Calculated properties

B33 ZrAl by r2SCAN with spin–orbit coupling (remark: not checked against measurements) -> ballistic-limit conductance per cross-sectional area, current crossing the (001) plane 0.410 ×10¹⁵ S/m², ballistic-limit conductance per cross-sectional area, current crossing the (100) plane 0.816 ×10¹⁵ S/m², ballistic-limit conductance per cross-sectional area, current crossing the (010) plane 0.402 ×10¹⁵ S/m², ballistic-limit conductance per cross-sectional area, current crossing the (110) plane 0.792 ×10¹⁵ S/m², ballistic-limit conductance per cross-sectional area, current crossing the (101) plane 0.714 ×10¹⁵ S/m², ballistic-limit conductance per cross-sectional area, current crossing the (011) plane 0.410 ×10¹⁵ S/m²
Sc substituting for Al at the coincidence interface of Al3Sc(111) with O-terminated α-quartz SiO2(0001), substituting on the most open Al site, one antisite atom per 0.87 nm², matched at 3:4 surface cells, rotated by 30°, SiO2 strained by 1.7% and 1.7% by r2SCAN (remark: not checked against measurements; an idealized interface, with no sites tried inside the SiO2; the partner has distorted; a lower structure may exist) -> solute binding energy relative to a substitutional site in bulk Al3Sc, negative if bound -0.24 eV
the reaction CH2NH2* → CH2* + NH2* on Rh(111) by RPBE//rev-vdW-DF2 (remark: not checked against measurements) -> reaction energy with each species adsorbed separately 0.20 eV
AbA BaB AbA BaB AbA-stacked 5-layer WSe2, sites lettered from the bottom, anions in capitals by rev-vdW-DF2 (remark: not checked against measurements) -> unit-cell parameter frozen at the single-layer value 3.299 Å, interlayer binding energy per interface 23.11 meV/Å², potential step (top vacuum minus bottom vacuum) 0.0 mV, out-of-plane 2D polarisation (positive upwards) 0.000 pC/m
zinc-blende-type AlN alloyed with Ga at a cation fraction of 83.3%, stress-free, one quasi-random Ga40Al8N48 cell by PBEsol -> a lattice parameter 4.478 Å
amorphous 4:1:1 indium-gallium-zinc oxide, In atom (neighbours O at 2.09, 2.11, 2.12 and 2.17 Å; nearest metal In at 3.16 Å; 2.32 Å from the defect) with the most spin in its sphere at an O vacancy (charge +1; the missing O was bonded to 3 In and 1 Zn; nearest metals In at 2.2 Å, In at 2.3 Å, Zn at 2.6 Å, In at 2.6 Å and Ga at 3.3 Å) by LAK on r2SCAN geometries (remark: a learned potential made the glass; it may ionize in a larger cell; this form is never the stable one in HSE06) -> site-projected s spin magnetisation (PAW sphere) 0.074 electrons, l = 1 projected spin population in the atom's PAW augmentation sphere 0.038 electrons, d-orbital spin population in the atom's PAW sphere 0.005 electrons
polar o-phase (Pca21) ZrO2 containing uncompensated O vacancies at a site concentration of 1.56%, (001) film at +2% biaxial strain, Zr32O63 cell, single domain, axis 1 the long one and 3 along the polarization as counted from fluorite by r2SCAN+rVV10 (remark: not checked against measurements) -> out-of-plane d33,f of a substrate-clamped film -7.63 pm/V
wz-AlN with Sc on 41.7% of all cation sites, added plane by plane to adjacent (0001) layers, stress-free, Al28Sc20N48 cell by LDA -> static dielectric constant perpendicular to c at fixed strain 10.41, static dielectric constant parallel to c at constant strain, ε∥^S 12.16
the gas-phase reaction GaCl2(OiPr) → GaHCl2 + Me2CO by CCSD(T)//PBE0-D3(BJ) (remark: not checked against measurements) -> ΔH_298K for the reaction 99.1 kJ mol⁻¹
HfO2 (Pca2₁) doped with Ti at 3.12% of the cation sublattice, stress-free, one quasi-random Hf31TiO64 cell by r2SCAN (remark: not checked against measurements) -> a lattice parameter 5.244 Å, b 5.020 Å, unit-cell dimension along the c axis 5.053 Å
interstitial H near the interface of pseudomorphic Si0.5Ge0.5 on Si(001), 8.1 Å into the Si0.5Ge0.5 from interface 1, bonded to 1 Ge + 1 Si at charge +1, bonded to 1 Si at charge -1 by HISS (remark: one site in one model; the same calculation in HSE06 missed its lab check) -> trap energy ET − EV for the +1/-1 transition, with respect to the Si0.5Ge0.5 valence band 0.48 eV
amorphous Ta2O5 surface bearing 4.7 OH groups per nm², reaction O-Hf(C5H5)(NMe2)2* + H2O → O-Hf(C5H5)(NMe2)(OH)* + HNMe2 (co-reactant's ligand exchange; following O-H* + HfCp(NMe2)3 → O-Hf(C5H5)(NMe2)2* + HNMe2; the grafted Hf is bonded to one O of the surface), 1.27 nm² cell by rev-vdW-DF2//r2SCAN+rVV10 (remark: not checked against measurements; one patch of a glass that a learned potential made; other bonds change too) -> E_rxn (separated products vs. separated reactants) 0.20 eV, reaction energy to the adsorbed product state, referenced to the separated reactants, before desorption -1.02 eV, energy of desorption of the gaseous product 1.22 eV
N(CH3)2* → CH3NCH2* + H* on Ir(111) by optB88-vdW//rev-vdW-DF2 (remark: not checked against measurements) -> reaction energy with each species adsorbed separately -0.48 eV
bare W(110), reaction [C7H5O]* + HfCp(NMe2)3 → NMe2* + [C7H5O]Hf(C5H5)(NMe2)2* (HfCp(NMe2)3 = (cyclopentadienyl)tris(dimethylamido)hafnium) at a full inhibitor layer of benzaldehyde (bound by benzaldehyde → C7H5O* + ½ H2; 2.0 per nm²), 1.48 nm² cell, gas at 10 Pa by transition-state theory on rev-vdW-DF2//r2SCAN+rVV10 (remark: not checked against measurements; with estimated vibrations) -> log10 of the net rate per site in s⁻¹ at 150 °C, ignoring competing reactions -18.4, log10 of the net rate per site in s⁻¹ at 250 °C, ignoring competing reactions -16.3, log10 of the net rate per site in s⁻¹ at 350 °C, ignoring competing reactions -14.8
dissociation of adsorbed cyclo[CH(O)CHCHCHCH] into adsorbed Cp and O on Ru(10-15) by harmonic transition-state theory on r2SCAN+rVV10//rev-vdW-DF2 (remark: the same calculation in rev-vdW-DF2 missed its lab check on barriers) -> base-10 logarithm of the forward reaction rate constant in s⁻¹ at 200 °C 11.4, base-10 logarithm of the forward reaction rate constant in s⁻¹ at 300 °C 11.7, base-10 logarithm of the forward reaction rate constant in s⁻¹ at 400 °C 11.8, log10 of the reverse rate coefficient in s⁻¹ per surface site at 300 °C, for unit coverages of the reacting species -3.0
zincblende indium monoarsenide in F-43m, No. 216, Ta_In center, charge +2 by r2SCAN -> Ta displacement from the ideal lattice site 0.00 Å
GB self-diffusion in hcp Ti (along the (10-12)[1-210] symmetric tilt GB) by RPBE (remark: the same calculation in r2SCAN missed its lab check) -> total activation energy for diffusion along [1-210] 1.75 eV
a-HfO2 terminated by OH at an areal density of 6.7 nm⁻², band of the bend of OH bonded to two Hf (the highest in wavenumber of 5 such; one mode per cell), 1.2 nm² cell by rev-vdW-DF2 (remark: not checked against measurements; one small patch, and a learned potential made the glass) -> IR intensity per cell with the field normal to the surface 3.2 km/mol
Hf(NH2)* dissociation to Hf(NH)* + H* on the HfN(100) surface exposing both Hf and N by r2SCAN+rVV10//rev-vdW-DF2 (remark: this method puts whole depositions too far uphill; the program warned about an electronic state) -> reaction energy with each species adsorbed separately -0.56 eV
gaseous Co(tmeda), name: (tetramethylethylenediamine)cobalt by ωB97M-V//ωB97X-D3(BJ) (remark: not checked against measurements; an electronic state is unsure) -> vertical detachment energy (VDE) of the anion as a loosely bound fragment complex 0.68 eV
a-MoO3 with 4.1 OH/nm² (Mo native oxide model), reaction O-H* + Hf(NEtMe)4 → O-Hf(NEtMe)3* + HNEtMe (Hf(NEtMe)4 = tetrakis(ethylmethylamido)hafnium), 1.46 nm² cell, gas at 10 Pa by transition-state theory on rev-vdW-DF2//r2SCAN+rVV10 (remark: this method missed its lab check on sticking probabilities; an upper limit; no saddle was found; one patch of a glass that a learned potential made) -> log10 of the reaction probability at 250 °C 0.0
NH2/NH-terminated amorphous Si3N4 (4.3 NH2/nm², 4.3 NH/nm²), reaction N-H* + RuCpEt(CO)2 → N-RuEt(CO)2* + CpH (RuCpEt(CO)2 = dicarbonyl(cyclopentadienyl)(ethyl)ruthenium) at a full inhibitor layer of acetic acid (bound by AcOH + NH2* → C2H3O2* + NH3; 4.3 per nm²), 1.16 nm² cell, gas at 10 Pa by transition-state theory on HSE06-D3(BJ)//r2SCAN+rVV10 (remark: not checked against measurements; its edge-sharing tetrahedra may be unusually reactive; one patch of a glass that a learned potential made; the slab has a lower form; with estimated vibrations) -> log10 of the net rate per site in s⁻¹ at 150 °C, ignoring competing reactions -26.7, log10 of the net rate per site in s⁻¹ at 250 °C, ignoring competing reactions -21.9, log10 of the net rate per site in s⁻¹ at 350 °C, ignoring competing reactions -18.7
gold (Au) in Fm-3m, No. 225, W replacing Au at the peak of the γ-surface path for a 1/6[11-2] displacement on (111) by PBEsol on r2SCAN geometries (remark: not checked against measurements; this method finds another magnetic state) -> ΔE_seg (site adjacent to the fault plane, nearest position, negative = segregation favored) 0.166 eV, E_seg at the most stable site near the fault, negative for binding 0.010 eV
an isolated pair of neutral Ne and Rb atoms, lowest electronic state found, relative to the separate atoms by scalar-relativistic Hartree-Fock (remark: not checked against measurements) -> interaction potential at an internuclear distance of 1.1 Å 47.58 eV, interaction potential at an internuclear distance of 1.2 Å 33.97 eV, interaction potential at an internuclear distance of 1.3 Å 24.47 eV, interaction potential at an internuclear distance of 1.4 Å 17.53 eV, interaction potential at an internuclear distance of 1.5 Å 12.43 eV, interaction potential at an internuclear distance of 1.6 Å 8.720 eV
wurtzite AlN with 16.7% Lu on the cation sublattice, (0001) film at 0% biaxial strain, one quasi-random Al40Lu8N48 cell by r2SCAN+rVV10 (remark: this method missed its lab check) -> ordinary component of the high-frequency dielectric tensor, E ⊥ c 4.63, out-of-plane optical dielectric constant (parallel to c) 4.81
gaseous As(SiH3)2⁺, singlet, rearranged, cation of: bis(silyl)arsenic by ωB97X-D3(BJ) -> zero-point energy 1.355 eV
Hf0.5Zr0.5O2 (Pca2₁) doped with Ti at 6.25% of the cation sublattice, (111) film at -3% biaxial strain, one quasi-random Hf15Zr15Ti2O64 cell by PBEsol (remark: not checked against measurements) -> a lattice parameter 5.161 Å, b 4.964 Å, unit-cell dimension along the c axis 4.994 Å
the gas-phase reaction WF6 + Si(OCH3)(OSiH3)3 → W(CH3O)F5 + SiF(OSiH3)3, second reactant: a molecular model of a methoxy group; surface modeled: silica by PW6B95-D3(BJ)//ωB97X-D3(BJ) (remark: not checked against measurements) -> 298 K reaction enthalpy -59.4 kJ mol⁻¹
a-SiO2 with an OH site density of 4.1 sites/nm², reaction O-[C5H13O2Si]* + HfCp(NMe2)3 → O-Hf(C5H5)(NMe2)2* + [C5H13O2Si]NMe2 (HfCp(NMe2)3 = (cyclopentadienyl)tris(dimethylamido)hafnium) at a full inhibitor layer of trimethoxy(propyl)silane (bound by Si(nPr)(OMe)3 + H* → SiC5H13O2* + CH4O; 2.8 per nm²), less one molecule per cell,, 1.45 nm² cell, gas at 10 Pa by transition-state theory on ωB97M-V//r2SCAN+rVV10 (remark: not checked against measurements; an unconfirmed saddle; one patch of a glass that a learned potential made; the slab has a lower form; with estimated vibrations) -> log k (base 10, k in s⁻¹) for the surface reaction from the adsorbed state at 250 °C -12.7
gas-phase dissociative electron attachment e⁻ + PH2(OSiMe3) → PH2 + OSiMe3⁻ by ωB97M-V//ωB97X-D3(BJ) (remark: not checked against measurements) -> 0 K thermochemical limit for the reaction 1.10 eV
InGaZnO4 in P2/m, Sn on In's site next to a vacancy of Zn, Ga and Zn ordered in rows, charge -1, on the In site with 6 O at 2.17 to 2.23 Å by r2SCAN -> Bader partial charge q on one zinc atom lying 4.6 Å from the defect center 1.35 e, Bader partial charge q on one gallium atom lying 4.6 Å from the defect center 1.94 e
amorphous 2:1:2 indium-gallium-zinc oxide, O vacancy (charge +1; the missing O was bonded to 2 In and 2 Zn; nearest metals Zn at 1.8 Å, Zn at 1.9 Å, In at 2.2 Å, In at 2.6 Å and Ga at 3.3 Å) by r2SCAN (remark: not checked against measurements; a learned potential made the glass; it may ionize in a larger cell; this form is never the stable one in HSE06) -> square root of the second central moment of the full EPR spectrum due to In, Ga and H hyperfine interactions 31.0 mT, standard deviation of the full EPR spectrum due to In, Ga and H hyperfine splittings excluding the largest-contributing nucleus 11.6 mT, participation ratio P of the spin distribution (~160-atom cell, whole cell = 1) 0.081